DFT results

Formula	Case	Theory	Mean distance from Si to 4 As neighbours (for the defect's Si, 64-site cell, one k-point) [Å]	Mean distance from Mg to 4 As neighbours (for the defect's Mg, 64-site cell, one k-point) [Å]
zinc-blende GaAs	pair made of Si incorporated on the Ga sublattice and Mg incorporated on the Ga sublattice, Cs-symmetric defect, net charge 0	HSE06 at r²SCAN's lattice	2.383	2.535